First-principles data

formula & symmetry & system & functional & remark & substitutional energy [eV] \\
\hline
trigonal SnGeSi4 & P-3m1, No. 164 & substitutional In impurity at the Sn site, substituted fraction x = 1/6 & OFR2 & doubtful: it includes the strain energy of another functional's geometry & 0.10 \\
trigonal Co2AlSi2 & P-3m1, No. 164 & substitutional In impurity at the Si site, substituted fraction x = 1/18 & GGA-PBEsol & - & 1.91 \\
tetragonal In4P2AsSb & I-42m, No. 121 & substitutional Si impurity at the As site, substituted fraction x = 1/4 & revTPSS & doubtful: it includes the strain energy of another functional's geometry & 1.40 \\
tetragonal Co2HfSi2 & I4/mmm, No. 139 & substitutional Y impurity at the Hf site, substituted fraction x = 1/5 & r²SCAN & - & -0.22 \\